HSE06 run on gallium monoarsenide, point defect Cl_As, charge +1, spin 1/2, about C3v symmetry, nucleus: Ga with 4 As at 2.45 Å, 4.0 Å from the atom with the most spin, mean of 3 alike (remark: this charge is never the stable one; the isotropic part lacks core polarization) finished: gallium-69 contact hyperfine constant = 167 MHz, ⁶⁹Ga anisotropic hyperfine parameter b (A∥ = a + 2b) = 5.55 MHz
r²SCAN run on elemental ruthenium (space group P6₃/mmc), Be replacing Ru at the coherent twin interface with (101̄1) twin plane (remark: not checked against measurements) finished: ΔE_seg (smaller-volume site in the fault plane, negative = segregation favored) = -0.732 eV
HSE06 on r2SCAN geometries run on In₂O₃ (amorphous), O atom (bonded to 3 In; 3.08 Å from the defect) at an O vacancy (charge +2; the missing O was bonded to 4 In; nearest metals In at 2.2 Å, In at 2.4 Å, In at 2.4 Å, In at 2.7 Å and In at 4.0 Å) (remark: such values missed their lab check; a learned potential made the glass) finished: nuclear quadrupole coupling constant C_Q of ¹⁷O = 4.92 MHz
r2SCAN+rVV10 run on wurtzite GaN alloyed with Zn and Nb at 16.7% and 8.33% of the cation sites, respectively, 0 GPa, Ga₃₆Zn₈Nb₄N₄₈ quasirandom supercell, single configuration finished: crystal volume per cation-sublattice site = 23.27 Å3, unit-cell c/a ratio = 1.618, mean wurtzite u value = 0.3773
DD-PBE0 run on N_O defect in amorphous InGaZnO₄ with a low mass density of 5.53 g cm⁻³, first coordination shell of the O site before defect formation: Ga 1.86 Å, Zn 1.94 Å, In 2.32 Å, In 2.40 Å (remark: a learned potential made the glass; not checked against measurements, and a related check on crystals missed; one site in one model) finished: incorporation energy of ½N₂ into the O vacancy (initial charge 0, final charge -1, Fermi energy at the CBM, negative if exothermic) = -0.23 eV, incorporation energy of ½N₂ into the O vacancy (initial charge +2, final charge -1, Fermi energy at the CBM, negative if exothermic) = -1.29 eV
r2SCAN+rVV10//rev-vdW-DF2 run on an adlayer of atomic F on Mo/Si-terminated tetragonal MoSi2(110), 1.25 nm² cell (remark: not checked against measurements) finished: mean formation energy per adsorbate at 0.8 per nm², against F₂(g) = -3.88 eV, mean formation energy per adsorbate at 2.4 per nm², against F₂(g) = -3.84 eV, mean formation energy per adsorbate at 5.6 per nm², against F₂(g) = -3.81 eV, mean formation energy per adsorbate at 8.0 per nm², against F₂(g) = -3.76 eV, mean formation energy per adsorbate at 15.2 per nm², against F₂(g) = -3.47 eV
RPBE//rev-vdW-DF2 run on step in which adsorbed Si₂H₆ and adsorbed F react to give adsorbed SiH₃SiH₂ and adsorbed HF on W(110) (remark: not checked against measurements; an adsorbate has partly split) finished: reaction energy at infinite separation of the adsorbed species = 1.14 eV
LAK + Landauer transport run on the fcc Ir(111) / 6.9 Cl atoms per nm² / fcc Ir(111) junction, listed from the bottom up, close-packed rows parallel, the two leads aligned (remark: the same calculation in r2SCAN missed its lab check on sharp joins of pure metals; an idealized interface) finished: AR = 1.06 fΩ m², R̄ = 66.3 %, Landauer conductance per unit cross-sectional area = 0.6268 ×10¹⁵ S/m²
HSE06 run on β-Si3N4 (space group P63/m), interstitial Ta, charge +2, spin 3/2, about S6 symmetry, nucleus: Ta with 6 N at 2.37 Å, part of the defect and with the most spin (remark: transition-metal guests' couplings missed their lab check; much of the isotropic part may be the PAW potential's error; the PAW potential made test molecules' isotropic parts too large; the orbital term is left out, and may be large; the isotropic part lacks core polarization; in a test radical the isotropic part was over 25% off the all-electron value) finished: isotropic hyperfine coupling constant of ¹⁸¹Ta = 225 MHz
HSE06 run on rutile titanium(IV) oxide (space group P4₂/mnm), Al_Ti–Vac_O center, charge +2, spin 1/2, about C1 symmetry, nucleus: O with 1 Al at 1.92 Å and 2 Ti at 2.18 to 2.20 Å, with the most spin finished: PAW-sphere p spin population of the atom = 0.709 electrons
transition-state theory on HSE06-D3(BJ)//r2SCAN+rVV10 run on a-HfO₂ slab with 6.7 surface OH per nm², reaction C6H11* + H2 → C6H12 + H* at a full inhibitor layer of 3-hexyne (bound by hexyne + H* → C6H11*; 2.5 per nm²), 1.19 nm² surface unit cell, gas-phase pressure of 10 Pa (remark: r2SCAN+rVV10 missed its lab check on layers' densities and losses; a higher saddle may lie on the way; one patch of a glass that a learned potential made; with estimated vibrations) finished: decadic logarithm of the rate coefficient in s⁻¹ for reaction out of the adsorbed state at 250 °C = -15.8
r²SCAN run on amorphous ternary oxide containing indium and gallium in a mole ratio of 1 to 2, Ga atom (bonded to 4 O; 3.17 Å from the defect) at an O vacancy holding one H (charge +1; as H on metal; the missing O was bonded to 1 In and 3 Ga; nearest metals Ga at 2.1 Å, Ga at 2.1 Å, In at 2.2 Å, Ga at 2.4 Å and Ga at 3.2 Å) (remark: such values missed their lab check; a learned potential made the glass) finished: ⁷¹Ga NMR quadrupolar coupling parameter C_Q = 16.8 MHz, electric field gradient asymmetry parameter = 0.33
r2SCAN on r2SCAN+rVV10 geometries run on bare NiAl(110) surface, surface Ni atom (bonded to 6 Al and 4 Ni, and to S of the adsorbate; 0.1 Å above the adsorbate-free surface's top heavy atom) beside intact adsorbed BuSH, adsorbate coverage of 1.08 per nm² finished: Ni Bader charge (ground state) = -1.20 e, Bader charge on Ni in the core-hole state, including the charge of the hole = -0.46 e
rev-vdW-DF2 run on reaction AlH2(acac)* → AlH2* + acac* on Al-terminated θ-CuAl2(001), acac: acetylacetonate (remark: this method missed its lab check; the surface itself rearranges; DFT didn't follow the whole path) finished: activation barrier relative to the adsorbed reactant = 0.99 eV
scalar-relativistic r2SCAN run on C–Ar pair (neutral atoms, isolated), lowest-lying state found, measured from the free-atom dissociation limit (remark: not checked against measurements) finished: interatomic potential at 0.8 Å = 74.22 eV, interatomic potential at 0.9 Å = 44.17 eV, interatomic potential at 1 Å = 26.36 eV, interatomic potential at 1.1 Å = 15.91 eV, interatomic potential at 1.2 Å = 9.757 eV, interatomic potential at 1.3 Å = 6.104 eV
transition-state theory on ωB97M-V//r2SCAN+rVV10 run on (0001)-oriented α-Al₂O₃ with a hydroxylated surface, 15.3 bridge-bonded OH per nm², reaction OH* + aniline → NHPh* + H2O (surface group's replacement), 1.37 nm² surface cell (remark: not checked against measurements; a higher saddle may lie on the way; a lower path may exist; the product isn't quite the equation's; the products lie above the transition state) finished: log10 of the rate constant in s⁻¹ from the adsorbed state at 100 °C = -25.4, log10 of the rate constant in s⁻¹ from the adsorbed state at 200 °C = -17.2, log10 of the rate constant in s⁻¹ from the adsorbed state at 300 °C = -11.9, log10 of the rate constant in s⁻¹ from the adsorbed state at 400 °C = -8.1
ωB97M-V/SMD//B3LYP-D4 run on second reaction intermediate for cleavage of the Si–N bond in SiF₃-N(SiH₃)₂ (silicon nitride cluster model) by OH⁻ in aqueous solution, 3 further explicit waters, etchant at 1 mol/L, associative path; at this point: adduct finished: Wiberg bond order between the central Si and the leaving N = 0.61, charge of the central Si in Knizia's intrinsic atomic orbital scheme = 1.90 e, q_IAO(leaving N) = -1.33 e
PBE0-D3(BJ)/SMD//B3LYP-D4 run on the aqueous reaction HF + [Si(O)(OH)2(OSiH3)]⁻ → SiH3(OH) + [Si(O)F(OH)2]⁻, undissociated molecules at 1 mol/L in pure water, no explicit solvent (remark: checked against only a few measurements; the continuum hydrates HF too weakly; continuum solvation is poor at so high a charge) finished: Gibbs free energy of reaction at 25 °C = -41.9 kJ/mol
PBEsol on r2SCAN geometries run on titanium disilicide (space group Fddd), Snᵢ migration, lattice parameters a < b < c (remark: not checked against measurements) finished: E_m along [101̄] = 1.73 eV, activation energy for migration in three dimensions = 1.91 eV, dissolution energy of Sn at the rate-limiting saddle point (reference: bulk tin) = 5.41 eV, E_int − E_min, with E_int for the true interstitial and E_min for the lowest-energy form, on a host site = 3.12 eV, migration barrier for purely interstitial diffusion, without occupying a host lattice site = 2.27 eV
r2SCAN+rVV10 on rescaled rev-vdW-DF2 geometries run on B_Si in NiSi₂(111) (Si termination, depth 1.4 Å) (remark: the same calculation in rev-vdW-DF2 missed its lab check on pure metals) finished: energy change on replacing one silicon atom with boron drawn from gaseous BH₃ less 3/2 H₂, the removed atom going to solid silicon = 0.49 eV, segregation energy relative to the equivalent site 4.6 Å below the surface (negative if this site is favored) = 0.03 eV
transition-state theory on optB88-vdW//r2SCAN+rVV10 run on SiOCH model surface of methylated a-SiO₂ (2.8 Si-CH₃/nm², 1.4 OH/nm²), reaction O-H* + AlEt3 → O-AlEt2* + C2H6 (AlEt3 = triethylaluminium), 1.45 nm² surface unit cell, gas-phase pressure of 10 Pa (remark: r2SCAN+rVV10 missed its lab check on sticking probabilities; one patch of a glass that a learned potential made; the slab may have a lower form) finished: Arrhenius activation energy of the reaction from the adsorbed state at 250 °C = 0.22 eV, decadic logarithm of the rate coefficient in s⁻¹ for reaction out of the adsorbed state at 250 °C = 11.1, log10(k_rev/s⁻¹) at 250 °C = -4.6, log10 of the fraction of impinging molecules that react at 250 °C = 0.0
rev-vdW-DF2 run on Al(CH₃CH(CH₂)CH₃)Br₂(ad) → AlBr₂(ad) + CH₃CH(CH₂)CH₃(ad) on γ-TiAl(110) (Al termination) (remark: this method puts whole depositions too far uphill) finished: reaction energy at infinite separation of the adsorbed species = 0.27 eV
RPBE//rev-vdW-DF2 run on reaction Ir(cyclo[CCH2CH2CHCHCH2CH2CH])(EtCp)* → Ir(EtCp)* + cyclo[CCH2CH2CHCHCH2CH2CH]* on Si-terminated IrSi(011) (axes b < a < c) (remark: the path may rise further; the barrier may be far too high, as the path may not begin at the reactant's lowest pose; only an estimate, as no saddle converged) finished: activation barrier relative to the adsorbed reactant = 0.90 eV
r2SCAN+rVV10 run on InP(100)-(2×2), ending in P dimers with one H each, etch step *PH + HF(g) → F (on 2 In) + *PH-H (HF splitting its H-F bond), 1.39 nm² surface cell finished: ΔE_ZPE for the barrier measured from the adsorbed state = -0.04 eV, zero-point energy correction to the transition-state energy, relative to the separated reactants = 0.00 eV, ZPE correction to the adsorption energy before reaction = 0.05 eV, difference in zero-point vibrational energy between the product and the separated reactants = 0.01 eV